Simulation summary

Compound  Symmetry  Case  Theory  Remark  Result
ordered Sn0.125Ge0.125Si0.75  Pm, #6  +2.25% shear strain between [100] and [001]  GFN1-xTB (tight binding)  without LO-TO splitting  highest optical phonon frequency at Γ 468 cm^-1
Cd6SeTe5  P-4m2, #115  on the lattice of Hg6SeTe5  HSE06  -  theoretical direct gap Eg,dir 1.492 eV